Relaxed structures from a DFT study of an ordered alloy with B on 1 of 8 Ga sites in GaAs (F-43m); neutral Ga7BAs8 cell of symmetry F-43m, in tension along [111]

They can include metastable forms, forms that only their symmetry keeps from distorting, and reference structures, such as a clean host or a free molecule. Many lattices were held, and may come from another functional.

The crystal with its guest (Ga7BAs8), relaxed in r2SCAN with its tensile strain held at 12.5% and its other strains free:
{"group": "R3m", "cell": {"a": 7.766, "c": 21.694}, "sites": [["As", "3a", 0, 0, 0.3789], ["As", "3a", 0, 0, 0.8723], ["As", "9b", 0.0044, 0.5022, 0.8754], ["As", "9b", 0.1794, 0.3589, 0.7065], ["B", "3a", 0, 0, 0.023], ["Ga", "3a", 0, 0, 0.5018], ["Ga", "9b", 0.0039, 0.5019, 0.4962], ["Ga", "9b", 0.0081, 0.504, 0.9965]]}

The crystal with its guest (Ga7BAs8), relaxed in r2SCAN with its tensile strain held at 15% and its other strains free:
{"group": "R3m", "cell": {"a": 7.757, "c": 22.176}, "sites": [["As", "3a", 0, 0, 0.3787], ["As", "3a", 0, 0, 0.8694], ["As", "9b", 0.0053, 0.5026, 0.8754], ["As", "9b", 0.1793, 0.3586, 0.7065], ["B", "3a", 0, 0, 0.0257], ["Ga", "3a", 0, 0, 0.503], ["Ga", "9b", 0.0032, 0.5016, 0.4958], ["Ga", "9b", 0.0097, 0.5048, 0.9967]]}

The crystal with its guest (Ga7BAs8), relaxed in r2SCAN with its tensile strain held at 13.75% and its other strains free:
{"group": "R3m", "cell": {"a": 7.763, "c": 21.935}, "sites": [["As", "3a", 0, 0, 0.3789], ["As", "3a", 0, 0, 0.8707], ["As", "9b", 0.005, 0.5025, 0.8753], ["As", "9b", 0.1792, 0.3584, 0.7066], ["B", "3a", 0, 0, 0.025], ["Ga", "3a", 0, 0, 0.5024], ["Ga", "9b", 0.0038, 0.5019, 0.4958], ["Ga", "9b", 0.009, 0.5045, 0.9966]]}

The crystal with its guest (Ga7BAs8), relaxed in r2SCAN with its tensile strain held at 20% and its other strains free:
{"group": "R3m", "cell": {"a": 7.755, "c": 23.14}, "sites": [["As", "3a", 0, 0, 0.3788], ["As", "3a", 0, 0, 0.8632], ["As", "9b", 0.0077, 0.5038, 0.8747], ["As", "9b", 0.1795, 0.3591, 0.7061], ["B", "3a", 0, 0, 0.0271], ["Ga", "3a", 0, 0, 0.5076], ["Ga", "9b", 0.0002, 0.5001, 0.4949], ["Ga", "9b", 0.0111, 0.5056, 0.9987]]}

The crystal with its guest (Ga7BAs8), relaxed in r2SCAN with its tensile strain held at 22.5% and its other strains free:
{"group": "R3m", "cell": {"a": 7.756, "c": 23.622}, "sites": [["As", "3a", 0, 0, 0.3775], ["As", "3a", 0, 0, 0.861], ["As", "9b", 0.0091, 0.5045, 0.8739], ["As", "9b", 0.1797, 0.3593, 0.7055], ["B", "3a", 0, 0, 0.0268], ["Ga", "3a", 0, 0, 0.5108], ["Ga", "9b", 0.0109, 0.5055, 0.0001], ["Ga", "9b", 0.167, 0.3341, 0.8285]]}

The crystal with its guest (Ga7BAs8), relaxed in r2SCAN with its tensile strain held at 17.5% and its other strains free:
{"group": "R3m", "cell": {"a": 7.755, "c": 22.658}, "sites": [["As", "3a", 0, 0, 0.3787], ["As", "3a", 0, 0, 0.8663], ["As", "9b", 0.0065, 0.5032, 0.8752], ["As", "9b", 0.1794, 0.3587, 0.7064], ["B", "3a", 0, 0, 0.0268], ["Ga", "3a", 0, 0, 0.505], ["Ga", "9b", 0.002, 0.501, 0.4954], ["Ga", "9b", 0.0105, 0.5052, 0.9974]]}

The crystal with its guest (Ga7BAs8), relaxed in PBEsol with its tensile strain held at 13.75% and its other strains free:
{"group": "R3m", "cell": {"a": 7.738, "c": 21.887}, "sites": [["As", "3a", 0, 0, 0.1277], ["As", "3a", 0, 0, 0.6202], ["As", "9b", 0.0263, 0.5131, 0.6269], ["As", "9b", 0.1694, 0.3388, 0.4576], ["B", "3a", 0, 0, 0.9766], ["Ga", "3a", 0, 0, 0.4977], ["Ga", "9b", 0.1685, 0.3371, 0.8379], ["Ga", "9b", 0.1711, 0.3422, 0.3369]]}

The crystal with its guest (Ga7BAs8), relaxed in PBEsol with its tensile strain held at 16.25% and its other strains free:
{"group": "R3m", "cell": {"a": 7.729, "c": 22.368}, "sites": [["As", "3a", 0, 0, 0.38], ["As", "3a", 0, 0, 0.8689], ["As", "9b", 0.0066, 0.5033, 0.8756], ["As", "9b", 0.1796, 0.3593, 0.7065], ["B", "3a", 0, 0, 0.0261], ["Ga", "3a", 0, 0, 0.5035], ["Ga", "9b", 0.0025, 0.5013, 0.4948], ["Ga", "9b", 0.0104, 0.5052, 0.9969]]}

The crystal with its guest (Ga7BAs8), relaxed in PBEsol with its tensile strain held at 18.75% and its other strains free:
{"group": "R3m", "cell": {"a": 7.723, "c": 22.849}, "sites": [["As", "3a", 0, 0, 0.3801], ["As", "3a", 0, 0, 0.8659], ["As", "9b", 0.0078, 0.5039, 0.8753], ["As", "9b", 0.1797, 0.3594, 0.7066], ["B", "3a", 0, 0, 0.0274], ["Ga", "3a", 0, 0, 0.5052], ["Ga", "9b", 0.0013, 0.5007, 0.4942], ["Ga", "9b", 0.0116, 0.5058, 0.9976]]}

The crystal with its guest (Ga7BAs8), relaxed in PBEsol with its tensile strain held at 21.25% and its other strains free:
{"group": "R3m", "cell": {"a": 7.721, "c": 23.33}, "sites": [["As", "3a", 0, 0, 0.3801], ["As", "3a", 0, 0, 0.8636], ["As", "9b", 0.0083, 0.5041, 0.875], ["As", "9b", 0.1798, 0.3595, 0.7059], ["B", "3a", 0, 0, 0.027], ["Ga", "3a", 0, 0, 0.5069], ["Ga", "9b", 0.0114, 0.5057, 0.9988], ["Ga", "9b", 0.167, 0.3339, 0.8277]]}

The crystal with its guest (Ga7BAs8), relaxed in RPBE with its tensile strain held at 11.25% and its other strains free:
{"group": "R3m", "cell": {"a": 7.958, "c": 21.931}, "sites": [["As", "3a", 0, 0, 0.3791], ["As", "3a", 0, 0, 0.8725], ["As", "9b", 0.005, 0.5025, 0.8752], ["As", "9b", 0.1812, 0.3624, 0.7061], ["B", "3a", 0, 0, 0.023], ["Ga", "3a", 0, 0, 0.5025], ["Ga", "9b", 0.0041, 0.502, 0.4961], ["Ga", "9b", 0.0092, 0.5046, 0.9968]]}

The crystal with its guest (Ga7BAs8), relaxed in RPBE with its tensile strain held at 13.75% and its other strains free:
{"group": "R3m", "cell": {"a": 7.947, "c": 22.423}, "sites": [["As", "3a", 0, 0, 0.1309], ["As", "3a", 0, 0, 0.6209], ["As", "9b", 0.0292, 0.5146, 0.6271], ["As", "9b", 0.1697, 0.3393, 0.4581], ["B", "3a", 0, 0, 0.9743], ["Ga", "3a", 0, 0, 0.4959], ["Ga", "9b", 0.1683, 0.3366, 0.8378], ["Ga", "9b", 0.172, 0.344, 0.3363]]}

The crystal with its guest (Ga7BAs8), relaxed in RPBE with its tensile strain held at 16.25% and its other strains free:
{"group": "R3m", "cell": {"a": 7.943, "c": 22.916}, "sites": [["As", "3a", 0, 0, 0.1336], ["As", "3a", 0, 0, 0.6209], ["As", "9b", 0.0293, 0.5146, 0.6271], ["As", "9b", 0.1703, 0.3405, 0.4584], ["B", "3a", 0, 0, 0.9729], ["Ga", "3a", 0, 0, 0.4939], ["Ga", "9b", 0.1678, 0.3357, 0.8383], ["Ga", "9b", 0.1725, 0.3449, 0.3358]]}

The crystal with its guest (Ga7BAs8), relaxed in RPBE with its tensile strain held at 12.5% and its other strains free:
{"group": "R3m", "cell": {"a": 7.954, "c": 22.177}, "sites": [["As", "3a", 0, 0, 0.3793], ["As", "3a", 0, 0, 0.8703], ["As", "9b", 0.0058, 0.5029, 0.8752], ["As", "9b", 0.1812, 0.3624, 0.7064], ["B", "3a", 0, 0, 0.0249], ["Ga", "3a", 0, 0, 0.5035], ["Ga", "9b", 0.0038, 0.5019, 0.4955], ["Ga", "9b", 0.0101, 0.505, 0.997]]}

The crystal with its guest (Ga7BAs8), relaxed in RPBE with its tensile strain held at 18.75% and its other strains free:
{"group": "R3m", "cell": {"a": 7.941, "c": 23.409}, "sites": [["As", "3a", 0, 0, 0.3786], ["As", "3a", 0, 0, 0.8638], ["As", "9b", 0.0087, 0.5044, 0.8746], ["As", "9b", 0.1815, 0.3629, 0.7061], ["B", "3a", 0, 0, 0.0276], ["Ga", "3a", 0, 0, 0.5088], ["Ga", "9b", 0.0014, 0.5007, 0.4946], ["Ga", "9b", 0.0122, 0.5061, 0.9984]]}

The crystal with its guest (Ga7BAs8), relaxed in RPBE with its tensile strain held at 21.25% and its other strains free:
{"group": "R3m", "cell": {"a": 7.941, "c": 23.902}, "sites": [["As", "3a", 0, 0, 0.3773], ["As", "3a", 0, 0, 0.8614], ["As", "9b", 0.0102, 0.5051, 0.874], ["As", "9b", 0.1816, 0.3632, 0.7057], ["B", "3a", 0, 0, 0.0274], ["Ga", "3a", 0, 0, 0.5121], ["Ga", "9b", 0.0002, 0.5001, 0.4946], ["Ga", "9b", 0.0122, 0.5061, 0.9997]]}

The crystal with its guest (Ga7BAs8), relaxed in RPBE with its tensile strain held at 17.35% and its other strains free:
{"group": "R3m", "cell": {"a": 7.942, "c": 23.133}, "sites": [["As", "3a", 0, 0, 0.1349], ["As", "3a", 0, 0, 0.6211], ["As", "9b", 0.0295, 0.5147, 0.6271], ["As", "9b", 0.1706, 0.3411, 0.4584], ["B", "3a", 0, 0, 0.9725], ["Ga", "3a", 0, 0, 0.4929], ["Ga", "9b", 0.1675, 0.3351, 0.8385], ["Ga", "9b", 0.1726, 0.3453, 0.3355]]}
